1. Ca$_{2}$PuO$_{4}$ (Pbam): r2SCAN+U electric field gradient V$_{zz}$ at Ca -1.90 ×10²¹ V/m², EFG asymmetry parameter η at the Ca site 0.85, unsigned quadrupole coupling constant (QCC) of Ca 1.87 MHz, maximum calcium nuclear quadrupole resonance (NQR) frequency 0.370 MHz
2. Fe3(BO3)F3 (P63/m): r2SCAN+U electric field gradient V$_{zz}$ at Fe 15.6 ×10²¹ V/m², EFG asymmetry parameter η at the Fe site 0.36, electric field gradient V$_{zz}$ at B 2.75 ×10²¹ V/m², EFG asymmetry parameter η at the B site 0.00, unsigned quadrupole coupling constant (QCC) of B 2.70 MHz, maximum boron nuclear quadrupole resonance (NQR) frequency 1.35 MHz
3. K$_{2}$Ag$_{2}$TeSe$_{4}$ (C2/m): r2SCAN+rVV10 electric field gradient V$_{zz}$ at Te 8.19 ×10²¹ V/m², EFG asymmetry parameter η at the Te site 0.96
4. K$_{2}$AsH (Cmcm): r2SCAN+rVV10 electric field gradient V$_{zz}$ at K -0.34 ×10²¹ V/m², EFG asymmetry parameter η at the K site 0.41, unsigned quadrupole coupling constant (QCC) of K 0.498 MHz, maximum potassium nuclear quadrupole resonance (NQR) frequency 0.256 MHz, electric field gradient V$_{zz}$ at As 28.7 ×10²¹ V/m², EFG asymmetry parameter η at the As site 0.00
5. C$_{16}$H$_{15}$NO$_{4}$S (P$\bar{1}$): r2SCAN+rVV10 electric field gradient V$_{zz}$ at N -7.04 ×10²¹ V/m², EFG asymmetry parameter η at the N site 0.43, unsigned quadrupole coupling constant (QCC) of N 3.48 MHz, maximum nitrogen nuclear quadrupole resonance (NQR) frequency 2.99 MHz, electric field gradient V$_{zz}$ at S -18.8 ×10²¹ V/m², EFG asymmetry parameter η at the S site 0.29
6. ScNiGaN (P4/nmm): r²SCAN electric field gradient V$_{zz}$ at Sc 0.72 ×10²¹ V/m², EFG asymmetry parameter η at the Sc site 0.00, unsigned quadrupole coupling constant (QCC) of Sc 3.86 MHz, maximum scandium nuclear quadrupole resonance (NQR) frequency 0.826 MHz, electric field gradient V$_{zz}$ at Ni 3.49 ×10²¹ V/m², EFG asymmetry parameter η at the Ni site 0.00
7. BaMgGe (P4/nmm): r²SCAN electric field gradient V$_{zz}$ at Ba 4.71 ×10²¹ V/m², EFG asymmetry parameter η at the Ba site 0.00, unsigned quadrupole coupling constant (QCC) of Ba 26.9 MHz, maximum barium nuclear quadrupole resonance (NQR) frequency 13.4 MHz, electric field gradient V$_{zz}$ at Mg 0.02 ×10²¹ V/m², electric field gradient V$_{zz}$ at Ge 2.61 ×10²¹ V/m²
8. Sc$_{3}$Ag$_{2}$Sn (Cmmm): r²SCAN electric field gradient V$_{zz}$ at Ag -2.70 ×10²¹ V/m², EFG asymmetry parameter η at the Ag site 0.13, electric field gradient V$_{zz}$ at Sn 2.71 ×10²¹ V/m², EFG asymmetry parameter η at the Sn site 0.89
9. InV$_{2}$O$_{6}$ (C2): r2SCAN+U electric field gradient V$_{zz}$ at In 2.87 ×10²¹ V/m², EFG asymmetry parameter η at the In site 0.77, unsigned quadrupole coupling constant (QCC) of In 53.6 MHz, maximum indium nuclear quadrupole resonance (NQR) frequency 8.49 MHz
10. Ba$_{4}$Sr$_{8}$Ca (R$\bar{3}$m): r²SCAN electric field gradient V$_{zz}$ at Ca 0.56 ×10²¹ V/m², EFG asymmetry parameter η at the Ca site 0.00, unsigned quadrupole coupling constant (QCC) of Ca 0.552 MHz, maximum calcium nuclear quadrupole resonance (NQR) frequency 0.118 MHz
11. Na$_{3}$V(AsO$_{4}$)(CO$_{3}$) (P2$_{1}$/m): r2SCAN+U electric field gradient V$_{zz}$ at V 2.13 ×10²¹ V/m², EFG asymmetry parameter η at the V site 0.64, unsigned quadrupole coupling constant (QCC) of V 2.67 MHz, maximum vanadium nuclear quadrupole resonance (NQR) frequency 0.548 MHz, electric field gradient V$_{zz}$ at C 2.95 ×10²¹ V/m², EFG asymmetry parameter η at the C site 0.09
12. Ag$_{2}$NiSnF$_{8}$ (P2/m): r2SCAN+U electric field gradient V$_{zz}$ at Ag -5.91 ×10²¹ V/m², EFG asymmetry parameter η at the Ag site 0.50, electric field gradient V$_{zz}$ at Ni -12.2 ×10²¹ V/m², EFG asymmetry parameter η at the Ni site 0.03, unsigned quadrupole coupling constant (QCC) of Ni 47.8 MHz, maximum nickel nuclear quadrupole resonance (NQR) frequency 23.9 MHz